Simulation summary

* ion-pair production in the gas phase (e + Sc(OAc)₃ → Sc(OAc)₂⁺ + OAc⁻ + e): r2SCAN-D4//ωB97X-D3(BJ) (remark: not checked against measurements) 0 K thermochemical threshold energy 8.09 eV
* bare tetragonal SrTiO3(001), TiO2-ended, ordered monolayer of the amine C8H19N (R-NH2 → RNH2*, R = octyl): optB88-vdW on rev-vdW-DF2 geometries (remark: this kind of calculation missed its lab check) grafting density that minimizes the energy per molecule (candidates 3.3 and 4.95) 3.30 molecules/nm²
* gaseous TiCl(OMe), name: chloro(methoxo)titanium: binary-encounter-Bethe (BEB) theory on G0W0 levels//ωB97X-D3(BJ) (remark: not checked against measurements) electron-impact ionisation rate coefficient for Maxwellian electrons at kT = 2 eV 5e-16 m³/s, electron-impact ionisation rate coefficient for Maxwellian electrons at kT = 3 eV 3.4e-15 m³/s, electron-impact ionisation rate coefficient for Maxwellian electrons at kT = 5 eV 2e-14 m³/s, electron-impact ionisation rate coefficient for Maxwellian electrons at kT = 10 eV 9.3e-14 m³/s
* Fe adatom on porous free-standing graphene lacking one six-atom ring, the 6 dangling-bond edge atoms each capped by one H: r2SCAN+rVV10 (remark: this method missed its lab check; the top is a crossing of two electronic states) transition-state energy for penetration relative to the free atom -0.08 eV, relative energy of the pass-through transition state (zero: adatom on pristine sheet) 0.59 eV
* cation-codoped polar orthorhombic HfO₂ containing Sr (3.12% of cation sites) and Nb (6.25% of cation sites), fully relaxed, one Hf₂₉Nb₂SrO₆₄ special quasirandom structure (SQS), single-domain, x_1 along the long axis and x_3 along P, with P referenced to fluorite: DFT-LDA (remark: not checked against measurements) e33 -1.49 C/m2, e31 -1.39 C/m2, e32 -1.40 C/m2, e15 -0.14 C/m2, e24 0.77 C/m2
* Mo((CH3)3CN)2(N(CH3)2)2 adsorbed on Si-terminated tetragonal MoSi2(112) precovered with 19.4 Mo per nm², lateral cell area: 1.65 nm²: rev-vdW-DF2 (remark: an adsorbed state may be short-lived) q_Bader(ads) -1.73 e, adsorption-induced work function change -1.15 eV, upper end of the adsorbate's harmonic vibrational spectrum 3074 cm^-1
* reaction HCl* → Cl* + H* on Si-terminated Mo₃Si(110) precovered with 11.8 O per nm², lateral cell area: 1.35 nm²: harmonic transition-state theory on optB88-vdW//rev-vdW-DF2 (remark: the same calculation in rev-vdW-DF2 missed its lab check on clean surfaces' barriers; the surface itself rearranges; an adsorbed state may be short-lived; the layer has a lower arrangement that the search missed) 200 °C forward rate constant, log10(k/s⁻¹) 5.1, 300 °C forward rate constant, log10(k/s⁻¹) 6.5, 400 °C forward rate constant, log10(k/s⁻¹) 7.4
* [Fe(C₄H₅O₆)(H₂O)₄]⁺ = [Fe(C₄H₄O₆)(H₂O)₃] + H₂O + H⁺ (aqueous), ligand, in any protonation state: L-tartrate: LC-ωPBE-D3(BJ)/SMD//B3LYP-D4 with no outer waters and a literature proton hydration energy (remark: the same calculation in ωB97M-V/SMD missed its lab check; the method's mean absolute error on like measurements is 4.1 log units) acid dissociation exponent at 25 °C 1.2
* vitreous GeSe₂, one triplet O2 molecule, diffusion bottleneck in a single cell, its center 2.06 Å from the closest atom of the guest-free glass, closest contact d(O–Se) = 2.94 Å: r2SCAN on r2SCAN+rVV10 geometries (remark: not checked against measurements; a learned potential made the glass; the search can miss sites where the gas takes an electron or reacts) activation energy for permeation, from the gas phase to the top of the easiest path through the glass 0.65 eV, migration barrier from the lowest-energy site to the highest saddle point on the most favorable path through the glass 0.68 eV
* a-In-Ga-O (cation ratio In:Ga = 1:2), O atom (bonded to 1 In and 2 Ga; 3.16 Å from the defect) at interstitial H (charge +1; as a hydroxyl; nearest metals Ga at 2.4 Å, In at 2.6 Å, In at 2.7 Å, In at 2.9 Å and Ga at 3.1 Å): DFT (r2SCAN) (remark: such values missed their lab check; a learned potential made the glass) NQCC C_Q for ¹⁷O 3.51 MHz, quadrupolar asymmetry 0.12
* reaction IrF6* → IrF5* + F* on Si-terminated IrSi(011) (axes b < a < c) precovered with 7.6 CH3 per nm², lateral cell area: 1.57 nm²: r2SCAN+rVV10//rev-vdW-DF2 (remark: the same calculation in rev-vdW-DF2 missed its lab check on clean surfaces' barriers; the layer rearranges into a higher form than its reference, and a lower one may exist; the clean surface's value is doubtful) transition-state destabilisation relative to the clean surface, both energies referenced to the gas (positive = less stable) 1.34 eV
* bimolecular gas-phase exchange CoCl₂ + Al(C₂H₅)₃ → Co(C₂H₅)Cl + Al(C₂H₅)₂Cl: collision-limit rate theory on CCSD(T)//ωB97X-D3(BJ) (remark: not checked against measurements; no saddle was found, and the real rate may be far lower; one step's saddle wasn't found in DFT; the pair may be trapped as a complex) decadic logarithm of an upper limit on the reaction rate constant in cm³ per molecule per second at 100 °C in the high-pressure limit -9.5, decadic logarithm of an upper limit on the reaction rate constant in cm³ per molecule per second at 200 °C in the high-pressure limit -9.5, decadic logarithm of an upper limit on the reaction rate constant in cm³ per molecule per second at 300 °C in the high-pressure limit -9.5, decadic logarithm of an upper limit on the reaction rate constant in cm³ per molecule per second at 400 °C in the high-pressure limit -9.4
* SiI₄ adsorbed on the Si/Ti-terminated Ti₅Si₃(0001) surface: rev-vdW-DF2 (remark: this method missed its lab check on binding energies; the program warned about an electronic state; some starts fell apart, so it may be short-lived) harmonic-oscillator adsorption free energy at 10 Pa, 200 °C -1.00 eV, harmonic-oscillator adsorption free energy at 10 Pa, 300 °C -0.75 eV, harmonic-oscillator adsorption free energy at 10 Pa, 400 °C -0.49 eV
* Pd2Si in P-62m, Ca on Si's site, the lowest of the inequivalent sites, rich limits set by the pure elements or spontaneous vacancies, ignoring other compounds: DFT (r2SCAN) (remark: not checked against measurements) solution energy of Ca under Pd-rich conditions, relative to bulk Ca -1.30 eV, solution energy of Ca under Si-rich conditions, relative to bulk Ca 0.77 eV
* gaseous InEtCl2, name: dichloro(ethyl)indium: binary-encounter-Bethe (BEB) theory on G0W0 levels//ωB97X-D3(BJ) (remark: this method missed its lab check) maximum total electron ionization cross section σ_max 16.9 Å²
* amorphous Al₂O₃ with fluorine, reconstructed, recoil ejection of AlF from the surface, kick away from the surface along its normal, on AlF as a whole incl. bridging ligands, 4 Al-O, 1 Al-F and 1 F-Al anchoring bonds, Al 2.99 Å below the topmost atom, 1.11 nm² cell, 0 K: PBEsol on r2SCAN geometries (remark: not checked against measurements; a learned potential made the glass) frozen-geometry removal energy E_rem of neutral AlF 12.74 eV
* TiN(001)/m-HfO₂(010)/TiN(001) stack with 3.7 excess O nm⁻² and an interstitial F, within the electrode, d = 2.3 Å from interface 1, 9.4×10¹³ cm^-2: hybrid DFT (HSE06) (remark: one site in one model; the defect moves or rebonds away from this site) Q_Bader(F) -0.89 e
* Cl-terminated (1̄11) surface of monoclinic HfO₂ with 9.2 Cl atoms per nm², reaction Hf(CF3COO)3* + Cl* → Hf vacancy + HfCl(CF3COO)3(g) at a top Hf atom (originally bonded to 4 O and 3 Cl), A = 1.31 nm² per surface cell: RPBE//r2SCAN+rVV10 (remark: not checked against measurements; includes the strain of a crowded layer; may include a rearrangement of the surface) ΔE_des of the etch product -0.78 eV
* gaseous SiF2(OCH3)2: ωB97X-D3(BJ) μ 2.44 D
* fcc Rh Σ3(112)[11̄0] symmetric tilt GB with Mg solute, segregant areal density 1.41 nm^-2: DFT (r2SCAN) (remark: this method missed its lab check) E_seg at the most stable site (reference: most stable site in bulk Rh, negative = bound) -0.17 eV
* amorphous oxide with a metal composition of In:Ga:Zn = 1:4:1, O atom (bonded to 1 Ga and 2 Zn; 3.62 Å from the defect) at interstitial H (charge -1; as H on metal; nearest metals In at 1.8 Å, Ga at 2.2 Å, Ga at 2.5 Å, Ga at 2.7 Å and In at 2.8 Å): HSE06 on r2SCAN geometries (remark: such values missed their lab check; a learned potential made the glass; usually not the lowest form at this charge; includes a lasting rearrangement of the glass) NQCC C_Q for ¹⁷O 3.87 MHz
* a free-standing (101) film of 5 cation layers cut from tetragonal (P42/nmc) Hf0.5Zr0.5O2, indexed on a 3.6 × 3.6 × 5.2 Å cell, Hf and Zr in alternate planes, with 5 H2O taken up on each face per 45 Å² cell: LDA on r2SCAN+rVV10 geometries (remark: the same calculation in r2SCAN+rVV10 missed its lab check; it may have no barrier to the lower form; only metastable) E_surf (mean of both faces, relative to the crystal and free H2O at 0 K) -1.04 J/m2
* zircon-type ZrSiO₄, vacancy–La complex (Va_{O}–La_{Zr}), q = 0, S = 1/2, approximate Cs symmetry: hybrid DFT (HSE06) (remark: this charge is never the stable one) sum of La atomic spin populations 0.07 electrons, sum of O atomic spin populations 0.31 electrons, sum of Si atomic spin populations 0.55 electrons, sum of Zr atomic spin populations 0.07 electrons
* reactant complex (RC) of the protolysis In(CH₃O)₂(CH₃)(g) + CH₃OH(g) → In(CH₃O)₃(g) + CH₄(g), multiplicity = 1: r2SCAN-D4//ωB97X-D3(BJ) (remark: not checked against measurements) enthalpy relative to the separated reactants at 298 K -74.7 kJ/mol